Compound, Space group, System, Functional, Remark, Result
Co, P63/mmc, "in uniaxial strain normal to (0001), lateral lattice held", RPBE, past the first instability in PBEsol, true tensile stress at 30% strain 31.9 GPa
gas-phase oxidative addition of SiHCl3 to Rh(CH2CHCH2)(CO)2 to form RhH(CH2CHCH2)(SiCl3)(CO)2, -, -, ωB97X-D3(BJ), "a species has a lower, rearranged form", molar reaction entropy ΔrS at T = 298 K and p = 1 bar -174.8 J/(mol K); vibrational zero-point term in ΔrH 4.6 kJ/mol
Cl elimination from adsorbed PtCl2(CO)2 to adsorbed PtCl(CO)2 on Si-terminated PtSi(011) (lattice axes b < a < c) carrying 15.8 preadsorbed Si/nm², -, periodic surface cell of 1.58 square nanometres, harmonic transition-state theory on optB88-vdW//rev-vdW-DF2, "the same calculation in rev-vdW-DF2 missed its lab check on clean surfaces' barriers; the surface itself rearranges; an adsorbed state may be short-lived; the barrier may be too high, as the path starts above the reactants' lowest state; the saddle has no imaginary mode on a rigid slab; the search may have missed a lower arrangement of the layer; the saddle is mainly another motion than the bond's breaking; may be too fast, as any rise to the separated fragments isn't counted", log10 k_fwd (s⁻¹) at 200 °C 9.9; log10 k_fwd (s⁻¹) at 300 °C 10.5; log10 k_fwd (s⁻¹) at 400 °C 11.0
wurtzite GaN, P63mc, "Mg on Ga's site next to P on N's site, in its lowest form at each charge", DD-r²SCAN, not checked against measurements, "defect relaxation volume for q = 0 16.1 Å³; strain derivative of the formation energy in charge state 0 under tensile biaxial strain in the (001) plane -441 meV/%; slope of defect formation energy vs. axial tensile strain, uniaxial stress in the [100] direction, q = 0 -148 meV/%"
gas-phase insertion Mo((CH3)3CN)2Cl2 + SiF2 → Mo((CH3)3CN)2(SiClF2)Cl, -, -, ωB97X-D3(BJ), -, Hirshfeld atomic charge q(Mo) in the product 0.59 e; Hirshfeld atomic charge q(Si) in the product 0.33 e
bilayer of GaSe-type Ga2SSe (S-Ga-Ga-Se from the bottom) on ZrS2 in AbC AccA stacking, -, "sites labeled bottom to top, uppercase for anions and lowercase for cations, strained to the same lattice parameter", HSE06 on r²SCAN+rVV10 geometries, not checked against measurements, "VBM relative to the vacuum level above (at 0.17 of the way from Γ to K) -6.343 eV; wavefunction weight on layer 1 from the bottom at the valence band edge Ev 10 %; wavefunction weight on layer 2 from the bottom at the valence band edge Ev 90 %; EC(M) − E_vac,top -4.906 eV; CBM weight on layer 1 from the bottom 99 %; CBM weight on layer 2 from the bottom 1 %"
Rh/Nb(110) (single adatom), -, -, transition-state theory on r²SCAN+rVV10, this method missed its lab check on barriers, hopping rate per path in the easiest direction at 25 °C 7500 s⁻¹; hopping rate per path in the easiest direction at 100 °C 350000 s⁻¹; hopping rate per path in the easiest direction at 250 °C 2.7e+07 s⁻¹; hopping rate per path in the easiest direction at 400 °C 3.1e+08 s⁻¹
excess Zr atom in non-crystalline Pd80Si20, -, "largest interstitial voids as initial sites, relaxed, arithmetic mean over sites", r2SCAN, a learned potential made the glass, Bader partial charge of zirconium at the transition state of the lowest-activation-energy hop 1.81 e; Zr Bader volume in the transition state for the lowest-barrier migration hop 12.6 Å³; Zr magmom at the transition state of the easiest hop 0 Bohr magnetons; distance from Zr to its nearest atom at the easiest hop's saddle 2.54 Å
pristine (001) facet of m-HfO2, -, "C atom (bonded to 2 H and 2 C; one of 2 alike) of intact adsorbed Ru(EtCp)2, surface concentration Γ = 0.95 nm⁻²", r²SCAN ΔSCF on r²SCAN+rVV10 geometries, "not checked against measurements; the surface is metastable, as it has a lower form; partly dissociated, with a bond stretched by over 18%; a bond of the surface opens", core-level C 1s binding-energy shift (relative to C bonded to 2 H and 2 C in gaseous Ru(EtCp)2) -0.06 eV; initial-state part of the C 1s shift (relative to C bonded to 2 H and 2 C in gaseous Ru(EtCp)2) 0.92 eV; final-state (screening) part of the C 1s shift (relative to C bonded to 2 H and 2 C in gaseous Ru(EtCp)2) -0.98 eV
InSb (F-43m) with Bi replacing 1.56% of the Sb atoms (2.3×10²⁰ cm⁻³), -, "ordered doping with neutral centers, lattice parameters constrained to undoped r2SCAN+rVV10 values, excluding spin-orbit coupling", r2SCAN, not checked against measurements, "shift of the valence band maximum on doping, referenced to the host atomic cores 0.008 eV; valence-band-edge spectral weight after doping 100 %; bismuth character of the valence band edge 1.4 %; CBM shift upon doping, with host-core alignment -0.012 eV; conduction-band-edge spectral weight after doping 100 %; bismuth character of the conduction band edge 0.7 %"
SiHCl3 adsorbed on the Si-terminated (10-12) face of NbSi2 after preadsorption of 3.9 N(CH3)2 species per nm², -, periodic surface cell of 1.53 square nanometres, rev-vdW-DF2, this method missed its lab check on clean surfaces; an adsorbed state may be short-lived, change in E_ads with respect to the pristine surface (positive = less strongly bound) 0.00 eV
m-zirconium(IV) oxide, -, "Y_Zr–Si_Zr pair, charge -1, C1 symmetry, local vibrational mode: the 2nd highest of 3", RPBE at r²SCAN's lattice, "its lab check passed, but had no case like this", harmonic vibrational frequency 873 cm⁻¹
a 6-atom Mg cluster on Mo(110), -, "lowest form found, unreacted with the surface", r²SCAN+rVV10, "this method missed its lab check; a larger cell may hold a lower, longer shape", "energy gain per atom on clustering of isolated adatoms (positive if clustering is favorable) 0.13 eV; adatom detachment energy (one atom, final state an isolated adatom) 0.22 eV; energy per atom relative to the bulk metal -0.63 eV; Eb/n relative to isolated gas-phase atoms (positive = bound) 2.45 eV; energy to split into supported clusters of 4 and 2 atoms 0.36 eV; energy to split into supported clusters of 3 and 3 atoms 0.35 eV"
alpha-aluminum(III) oxide, -, "Si_Al–Mg_Al pair, charge -1, spin 1/2, about C1 symmetry, nucleus: Mg with 6 O at 1.94 to 2.09 Å, part of the defect, 3.11 Å from the atom with the most spin", DD-PBE0 on HSE06 geometries, this charge is never the stable one; the isotropic part lacks core polarization, ²⁵Mg Fermi contact term a_iso -0.21 MHz; ²⁵Mg axial hyperfine parameter b (A∥ = a + 2b) -0.09 MHz
amorphous SiO2 with 4.1 OH per nm², -, "reaction O-H* + O-GeCl3* → (O)2GeCl2* + HCl (later ligand exchange; following O-H* + GeCl4 → O-GeCl3* + HCl; the grafted Ge is bonded to one O of the surface), 1.45 nm² cell", transition-state theory on RPBE//r²SCAN+rVV10, r2SCAN+rVV10 missed its lab check on barriers; a higher saddle may lie on the way; one patch of a glass that a learned potential made, "log k (base 10, s⁻¹), 100 °C 0.5; log k (base 10, s⁻¹), 200 °C 3.0; log k (base 10, s⁻¹), 300 °C 4.6; log k (base 10, s⁻¹), 400 °C 5.7"
interstitial O near the interfaces of the Hf0.5Zr0.5O2/SiO2/Si(001) structure, -, "2.8 Å into the amorphous Hf0.5Zr0.5O2 from interface 2, the first interface of SiO2 with Hf0.5Zr0.5O2, bonded to 2 Hf + 1 Zr at charge -2, Fermi level at the VBM of Si, against O2 molecules", HISS, one site in one model; the defect moves or rebonds away from this site; not checked against measurements, E^f (q = -2) -2.12 eV